[r²SCAN] SrRh2P2 in #154: electron occupation of the 4d subshell per rhodium atom = 8.4, DOS-weighted average of E − E_VBM over occupied Rh 4d states = -3.27 eV, electron occupation of the 3p subshell per phosphorus atom = 3.7, DOS-weighted average of E − E_VBM over occupied P 3p states = -4.16 eV
[r²SCAN+rVV10] C10H10Cl4MnN2 in C2/c: convex hull distance ΔE_hull = 181 meV/atom, atomisation energy per atom = 4.74 eV/atom, mass per unit volume = 1.96 g cm⁻³
[r²SCAN] TaGe2 in #180: Ta 5d partial density of states at the Fermi level per eV per Ta atom = 0.75, Ge 4s partial density of states at the Fermi level per eV per Ge atom = 0.037, Ge 4p partial density of states at the Fermi level per eV per Ge atom = 0.15
[r²SCAN] RbHgPdF6 in C2: effective hole mass along a direction 9° from the a axis = 19 m₀
[r²SCAN] CaMgIn4 in #71: N(E_F) = 0.33 per eV per atom
[r²SCAN] NiCu in #187: site-averaged Ni spin moment (incl. induced contributions) = 0.38 μ_B
[r²SCAN] Hf2Pd2Cu2InGa in P-4m2: average volume per atom = 16.1 Å³/atom
[r²SCAN+rVV10 shifted to the HSE06 gap] K2PuSbS4 in P2/m: refractive index along c* at a wavelength of 589 nm = 2.40, refractive index for 589 nm light polarised parallel to the a-axis = 2.71, b-axis refractive index at 589 nm = 2.84
[r²SCAN] AuIn5Se8 in #111: r²SCAN bandgap excluding SOC = 0.44 eV
[r²SCAN+rVV10] CsK2TeF in #123: E_f = -1.92 eV/atom
[r²SCAN] Hf4Pd3Pt in #6: average volume per atom = 18.5 Å³/atom
[r²SCAN+rVV10 shifted to the HSE06 gap] Al4SnTe7 in #31: long-wavelength refractive index = 2.76, electronic dielectric constant = 7.60, refractive index at 589 nm = 3.12, birefringence in the long-wavelength limit = 0.068, 589 nm birefringence = 0.162, photon energy hν at the 1 per micron onset of direct absorption = 2.37 eV